{"formula": "Y6NiGe2", "sg": "#189", "xc": "PBEsol+DMFT", "largest lasting moment of a d shell in the paramagnet [μB]": 0.061, "largest instantaneous moment of a d shell [μB]": 1.047, "mass enhancement of the quasiparticles": 1.030}
{"formula": "TiTe", "sg": "#129", "case": "2D form, 1 layer", "xc": "MS-B86bl", "density of states within about 0.2 eV of the Fermi level [states/eV per atom]": 0.814}